According to r2SCAN+U+rVV10, Sr₇Cr₂H₂O₉ in No. 71 has a ρ of 5.12 g/cm³ and an energy relative to competing phases of 0 meV atom⁻¹.

At the r2SCAN+U+rVV10 level, CoBrCl in Pna21 shows a ρ of 3.64 g/cm³ and an energy relative to competing phases of 66 meV atom⁻¹.

According to DFT-r2SCAN, NiZn₅Ga in No. 12 has a ρ of 7.50 g/cm³, an energy relative to competing phases of 107 meV atom⁻¹, an E_coh per atom of 2.17 eV per atom and a density of states at the Fermi level of 0.24 per eV per atom.

At the r2SCAN+U+rVV10 level, Mg₂VCl₆ in No. 162 shows a ρ of 2.63 g/cm³ and an energy relative to competing phases of 0 meV atom⁻¹.

According to DFT-r2SCAN, Sr₄MnO₅ in No. 47 has a ρ of 5.14 g/cm³, an energy relative to competing phases of 17 meV atom⁻¹, an E_coh per atom of 5.23 eV per atom and a density of states at the Fermi level of 0.07 per eV per atom.

At the r2SCAN+rVV10 level, NaGaO₂ in No. 122 shows a ρ of 4.10 g/cm³, an energy relative to competing phases of 15 meV atom⁻¹ and an E_coh per atom of 4.55 eV per atom. Experimentally, NaGaO2 (β-NaFeO2 type, Pna21) has a density of 3.91 g/cm³.

At the DFT-r2SCAN level, CaZnH₄ in No. 63 shows a ρ of 2.50 g/cm³, an energy relative to competing phases of 15 meV atom⁻¹ and an E_coh per atom of 2.50 eV per atom.

According to r2SCAN+U, Sr₃NiPtO₆ in No. 167 has a ρ of 6.84 g/cm³ and an energy relative to competing phases of -10 meV atom⁻¹.

At the DFT-r2SCAN level, LaAuGa in No. 44 shows a ρ of 9.67 g/cm³, an energy relative to competing phases of -35 meV atom⁻¹, an E_coh per atom of 4.30 eV per atom and a density of states at the Fermi level of 0.42 per eV per atom.

At the r2SCAN+U level, CrTi₂O₅ in No. 2 shows a ρ of 4.48 g/cm³ and an energy relative to competing phases of -2 meV atom⁻¹.

According to DFT-r2SCAN, Ba₂SrMoO₆ in No. 87 has a ρ of 5.85 g/cm³, an energy relative to competing phases of -14 meV atom⁻¹ and an E_coh per atom of 5.72 eV per atom.

At the DFT-r2SCAN level, Mn₃Co₆Ge₂As in No. 139 shows a ρ of 8.84 g/cm³, an energy relative to competing phases of 11 meV atom⁻¹, an E_coh per atom of 4.31 eV per atom and a density of states at the Fermi level of 0.25 per eV per atom.